Computed values

trigonal tungsten hemicarbide (#162), Nb dissolved, rich limits from the elemental reference phases or the onset of spontaneous vacancy formation, neglecting secondary compound phases by PBEsol on r²SCAN geometries (remark: the same calculation in r2SCAN missed its lab check) → Q (V_W mechanism, equilibrium, W-rich, from the most stable site) 4.98 eV, equilibrium activation energy Q for diffusion via W vacancies in the C-rich limit, measured from its lowest-energy site 4.88 eV